Simulation summary

[vdW-DF2] Bi5SbS2Te7 in Cm: calculated band gap = 0.6 eV
[DFT-r2SCAN] MoPd2(10-11) slab in R-3m, 11.9 Å film: mean distance to the nearest neighbour = 2.663 Å, distance between the film's outermost nuclei = 10.56 Å, shortest distance between two atoms = 2.565 Å
[DFT-r2SCAN] SrRuGa, (101)-oriented slab, about 8 Å thick (on the ordered crystal's own axes), with Ge for the outermost Ga: work function = 3.7 eV
[DFT-HSE06] benitoite-type BaSi4O9, Pt_Si (6-fold site), 1 in 8: substitution energy = 7.1 eV